clean cobalt (0001) surface, ordered monolayer of the phosphonic acid C7H9O3P (R-PO(OH)2 → RPO3H* + ½ H2, R = benzyl), grafting density 3.17 molecules/nm², 1 per simulation cell | BEEF-vdW on rev-vdW-DF2 geometries (remark: this kind of calculation missed its lab check; such changes were mostly too negative) | work function change upon coating: -1.62 eV
surface reaction SiH3Cl* → SiH2Cl* + H* over Si-terminated CoSi2(111) with a preadsorbed ethylcyclopentadienyl density of 3.4 per nm², surface cell area 1.49 nm² | r²SCAN+rVV10//rev-vdW-DF2 (remark: the same calculation in rev-vdW-DF2 missed its lab check on clean surfaces' barriers; the layer has a lower arrangement that the search missed; DFT didn't follow the whole path) | activation energy (Ea) relative to the adsorbed reactant state: 1.21 eV | transition-state energy relative to the gas-phase reactant: 0.86 eV
Ga-Zn-O in the amorphous phase (Ga:Zn at. ratio 5:1), O atom (of a hydroxyl; neighbours Ga at 1.89 Å (which has 4 O), Ga at 1.92 Å (4 O); H at 0.972 Å; 0.97 Å from the defect) at interstitial H (charge +1; as a hydroxyl; nearest metals Ga at 2.4 Å, Ga at 2.5 Å, Ga at 2.9 Å, Ga at 3.1 Å and Zn at 3.3 Å) | r²SCAN ΔSCF (remark: a learned potential made the glass; without the cell's charged background, about 0.2 eV higher per unit of positive charge) | XPS chemical shift ΔEb of the O 1s level relative to its mean in the defect-free film: 2.06 eV
amorphous indium gallium zinc oxide (In:Ga:Zn = 1:4:1 in atomic ratio) with interstitial oxygen, site stable as a peroxide at charge 0, O coordinated by Ga (1.90 Å) and Zn (2.00 Å), its partner O by Ga (2.00 Å) and Ga (2.18 Å), with EF at the CBM and the chemical potential taken from ½O2 | DD-PBE0 (remark: a learned potential made the glass; not checked against measurements, and a related check on crystals missed; one site in one model; a lower form exists) | energy required to form the defect in charge state -2: -3.13 eV
wurtzite AlN (P63mc), S on N's site next to a vacancy of N, charge -1, spin 1/2, about C1 symmetry, nucleus: N with 4 Al at 1.84 to 1.93 Å, 4.37 Å from the atom with the most spin | PBEsol on HSE06 geometries | ¹⁴N isotropic hyperfine coupling constant: 16.2 MHz | ¹⁴N anisotropic hyperfine constant b (A∥ = a + 2b): 1.44 MHz | ¹⁴N NQCC: -0.41 MHz | spin density integrated over the atom's Voronoi cell: 0.036 electrons
hydroxylated monoclinic ZrO2 (-111) facet with 4.5 μ-OH groups per nm², Si atom (bonded to 4 F, and to 2 O of the surface) of intact adsorbed SiF4, surface coverage 0.75 nm⁻² | HSE06 ΔSCF on r²SCAN+rVV10 geometries (remark: not checked against measurements; a bond of the surface opens) | Si 2p3/2 chemical shift referenced to the silicon atom bonded to 4 F in the free SiF4 molecule: -3.96 eV
second transition state in the aqueous cleavage of the Si-O bond of Si(OH)2-O in the ring Si(OH)2O(SiH2O)3 (a cluster model of SiO2) by F⁻ with NH4⁺, 3 further explicit waters, etchant at 1 mol/L, its parts already together, associative path; at this point: Si-O breaks | ωB97M-V/SMD//B3LYP-D4 | Si-O Wiberg bond order (bond to the leaving group): 0.22 | IAO atomic charge at the Si centre: 1.94 e | net atomic charge of the leaving O from IAO population analysis: -1.04 e
bare anatase TiO2(101), band of the Mo-O stretch of O bonded to Mo and Ti (one mode per cell) at the reacting site before the step MoO2Cl* → MoO2* + Cl* (earlier: MoO2Cl2 dissociates at its bond to Cl), 1.2 nm² cell | rev-vdW-DF2 | ⟨d⟩ of the stretching bonds: 1.758 Å
W2N (ditungsten nitride) (I41/amd, #141), free-standing [100] NW (diameter 0.8 nm), 18 atoms per unit cell, composition W12N6 | PBEsol on rescaled r²SCAN geometries (remark: partly reconstructed from the ideal cut) | density of states at the Fermi level: 0.897 states/(eV atom)
the reaction MoO2(acac)2* → MoO2(CH3C(O)CHC(CH2)O)(acac)* + H* on Mo(321) precovered with 9.0 NH per nm², 1.67 nm² cell, acac: acetylacetonate | rev-vdW-DF2 (remark: this method missed its lab check on clean surfaces' barriers; the layer rearranges into a higher form than its reference, and a lower one may exist; the search may have missed a lower arrangement of the layer; the clean surface was searched harder than the layer; it binds differently on the clean surface) | change in transition-state energy from the clean surface, with both energies relative to the gas: 3.24 eV
H-terminated Si(110) (one H per surface Si atom), reaction Si-H* + Si2Cl6 → Si-Si(SiCl3)Cl2* + HCl (ligand exchange on a hydrogen-ended surface; SiCl3 = trichlorosilyl), 1.25 nm² supercell | RPBE//r²SCAN+rVV10 (remark: not checked against measurements) | E_act (adsorbed reactants → TS): 3.01 eV | E(TS) − E(separated reactants): 3.35 eV | back-reaction barrier from the surface-bound products: 1.85 eV | overall energy barrier including desorption (largest rise from any state to a subsequent one): 3.35 eV
bare Cu(100) surface, surface Cu atom (bonded to 8 Cu, and to F of the adsorbate; 0.1 Å above the adsorbate-free surface's top heavy atom; one of 4 alike) beside reacted F2 (split into 2 × F (on Cu)), surface coverage 0.99 nm⁻² | PBEsol ΔSCF on r²SCAN+rVV10 geometries (remark: its lab check passed, but had no case like this; other products may be lower) | EB(Cu 2p3/2) (EF = 0, calibrated to one experimental line): 932.17 eV | binding energy offset of the copper 2p3/2 photoemission peak from the substrate's own peak: -0.64 eV